Simulation summary

1. Na2YBiO4 (P2/m): PBEsol (remark: without LO-TO splitting) ω$_{max}$(Γ) 469 1/cm
2. Li$_7$Ga (No. 2): r2SCAN formation enthalpy -0.12 eV/atom